Calculated properties

crystal  space group  case  method  remark  result
SnMnCu2(100)  Fm-3m  terminated by a half-occupied layer of Cu, with MnSn beneath  DFT (r2SCAN)  -  local magnetic moment of the topmost Mn atoms 4.03 μB
ZnCdTe2  P3m1  Li-for-Cd substitution, at the chemical potential limit most favorable to the defect  r2SCAN+rVV10 with HSE06 band edges  -  formation energy (E_F = E_g/2) -0.05 eV
AgLa3SiSe7  P63  Ag-on-La antisite, at the chemical potential limit most favorable to the defect  r2SCAN with HSE06 band edges  -  ΔE_f(q = +2) with the Fermi energy at the VBM 1.93 eV; ΔE_f(q = +1) with the Fermi energy at the VBM 1.68 eV; ΔE_f(q = 0) with the Fermi energy at the VBM 1.60 eV; ΔE_f(q = -1) with the Fermi energy at the VBM 2.04 eV; ΔE_f(q = -2) with the Fermi energy at the VBM 3.00 eV
double perovskite WCa3O6  -  vacancy on the O sublattice, Wyck. 4e, frac. coords 0.17 0.18 0.45, defect's lowest-energy growth limit  r2SCAN with HSE06 band edges  further charges may be stable  formation energy (E_F = E_g/2) -0.51 eV
Hf0.25Ti0.75B2  P6/mmm  random mixed crystal  DFT (r2SCAN)  -  volume per atom 8.9 Å³/atom
LiC2O2  C2/m  small hole polaron  DFT (r2SCAN)  -  trapping energy E_trap 0.39 eV
UTe4Br5(001)  P-1  Br-terminated, with Te beneath, from the bulk band edges  r2SCAN+rVV10  -  electron affinity 4.76 eV
hexagonal La2O3  P-3m1  C on O's site  PBE0  the host may rearrange around C_O(+2)  metastable (2+/3+) charge transition level above the VBM 2.95 eV; metastable (+/2+) charge transition level above the VBM 3.40 eV
eta-Ti3N2(0001)  R-3m  Ti-terminated, with N beneath  DFT (r2SCAN)  -  surface energy σ 2.68 J/m2
α-SnS  -  P-for-S substitution, at the chemical potential limit most favorable to the defect  r2SCAN+rVV10 with HSE06 band edges  -  formation energy (E_F = E_g/2) 0.30 eV
Cd3O2S  Cc  Cd-on-S antisite  DD-RSH-CAM  -  (+/2+) charge transition level above the VBM 1.53 eV; (+/2+) charge transition level below the CBM 0.05 eV; (0/+) charge transition level above the VBM 1.56 eV; (0/+) charge transition level below the CBM 0.01 eV
InZn3AgS5  P1  F-for-S substitution, position 1a, x/a = 0.39, y/b = 0.02, z/c = 0.99  hybrid DFT (HSE06)  -  (-/+) charge transition level above the VBM 1.80 eV; (-/+) charge transition level below the CBM 0.61 eV